crystal	system	functional	remark	result
(benzene)(1,3-cyclohexadiene)ruthenium adsorbed on amorphous SiO2 with 2.1 OSiMe3 and 2.1 OH per nm²	coverage 0.69 per nm², intact	r2SCAN+rVV10	one small patch, and a learned potential made the glass; the surface is metastable, as it has a lower form	surface deformation energy 0.10 eV; distortion energy of the adsorbate, E_dist,ads 0.01 eV; adsorbate-surface interaction energy relative to the deformed fragments -0.88 eV; ΔEc,nl on adsorption (nonlocal dispersion term) -0.59 eV
MeSH adsorbed on bare Si(100), with buckled dimers (p(2×2))	coverage 0.85 per nm², intact	r2SCAN+rVV10	at best metastable, as a reacted form is lower in r2SCAN+rVV10	surface deformation energy 0.19 eV; distortion energy of the adsorbate, E_dist,ads 0.02 eV; adsorbate-surface interaction energy relative to the deformed fragments -1.55 eV; ΔEc,nl on adsorption (nonlocal dispersion term) -0.22 eV; ΔZPVE upon adsorption 0.04 eV; highest adsorbate harmonic frequency 3154 1/cm
N2H4 adsorbed on the fluorinated α-Al2O3(0001) surface with a bridging F density of 15.3 nm⁻²	coverage 0.73 per nm², intact	r2SCAN+rVV10	-	surface deformation energy 0.06 eV; distortion energy of the adsorbate, E_dist,ads 0.00 eV; adsorbate-surface interaction energy relative to the deformed fragments -0.34 eV; ΔEc,nl on adsorption (nonlocal dispersion term) -0.14 eV; ΔZPVE upon adsorption 0.04 eV; highest adsorbate harmonic frequency 3547 1/cm
InMe3 adsorbed on amorphous HfO2 with 6.7 F per nm²	coverage 0.84 per nm², intact	r2SCAN+rVV10	one small patch, and a learned potential made the glass; the surface is metastable, as it has a lower form	surface deformation energy 0.28 eV; distortion energy of the adsorbate, E_dist,ads 0.40 eV; adsorbate-surface interaction energy relative to the deformed fragments -1.98 eV; ΔEc,nl on adsorption (nonlocal dispersion term) -0.54 eV